crystal & space group & functional & calculated electronic band gap [eV] \\
\hline
HgBe2Br6 & C2/c & r2SCAN+rVV10 & 2.62 \\